Formula & Symmetry & System & Theory & Remark & Result \\
\hline
Sc3LaN & Pm-3m & - & WC & - & lowest optical phonon at the zone centre (negative if imaginary) 119.5 cm⁻¹ \\
ordered Cd0.5Mg0.5O & P3m1, no. 156 & - & PBE & - & lowest optical phonon at the zone centre (negative if imaginary) 94.63 cm⁻¹ \\
Al1 Co1 Cu1 & P3m1, no. 156 & - & PET-OMat-S (machine-learned potential) & - & lowest optical phonon at the zone centre (negative if imaginary) 112.1 cm⁻¹ \\
ordered Hf0.5Zr0.5O2 & P-4m2, no. 115 & -1% biaxial strain in the (001) plane & MACE-MPA-0 (machine-learned potential) & - & lowest optical phonon at the zone centre (negative if imaginary) 63.64 cm⁻¹ \\
ZnSiCS & P3m1 & - & PBEsol & - & lowest optical phonon at the zone centre (negative if imaginary) 119.4 cm⁻¹; mean electronic relative permittivity 7.817; long-wavelength refractive index (mean over directions) 2.796; birefringence (extraordinary less ordinary index) 0.268 \\
Al3 Co1 & Pm-3m, no. 221 & +2.4% uniaxial strain along [111], other dimensions held & SevenNet-l3i5 (machine-learned potential) & - & lowest optical phonon at the zone centre (negative if imaginary) 110.7 cm⁻¹ \\
Ag1 Al4 Ni2 Ru1 & P4/mmm, no. 123 & - & PET-OMat-S (machine-learned potential) & - & lowest optical phonon at the zone centre (negative if imaginary) 95.11 cm⁻¹ \\
F4 In1 K1 & I-4m2, no. 119 & on the lattice of KGaF4 & PBE & - & lowest optical phonon at the zone centre (negative if imaginary) -101.9 cm⁻¹; mean electronic relative permittivity 2.155 \\
Ge2 S5 Sc2 & P-3m1, no. 164 & - & rVV10 & - & lowest optical phonon at the zone centre (negative if imaginary) -43.78 cm⁻¹ \\
KAgSnF6 & F-43m & - & PBE & - & lowest optical phonon at the zone centre (negative if imaginary) -70.43 cm⁻¹; mean electronic relative permittivity 2.312; long-wavelength refractive index (mean over directions) 1.521; birefringence (extraordinary less ordinary index) 0.000 \\
wurtzite InN & P63mc, no. 186 & +1.5% uniaxial strain along [0001] & PBE & - & lowest optical phonon at the zone centre (negative if imaginary) 83.53 cm⁻¹ \\
Hf1 Se4 Sn1 & Imma, no. 74 & on the lattice of HfSnS4 & PET-OMAD-S (machine-learned potential) & - & lowest optical phonon at the zone centre (negative if imaginary) 26.88 cm⁻¹ \\
Ca2H3PO6 & P-62m & - & r²SCAN & doubtful: two programs disagree under PBEsol & lowest optical phonon at the zone centre (negative if imaginary) 89.10 cm⁻¹; birefringence (extraordinary less ordinary index) -0.009 \\
Cu3TaAs2I2 & Cmm2 & at 3 GPa & PET-MAD-S 1.6 (machine-learned potential) & - & lowest optical phonon at the zone centre (negative if imaginary) 52.37 cm⁻¹ \\
C15 YAl2 & - & +1% biaxial strain in the (001) plane & PBEsol & - & lowest optical phonon at the zone centre (negative if imaginary) 153.7 cm⁻¹ \\
ordered Sn0.1Si0.9 & R3m, no. 160 & - & PET-OMAD-S (machine-learned potential) & - & lowest optical phonon at the zone centre (negative if imaginary) 44.12 cm⁻¹ \\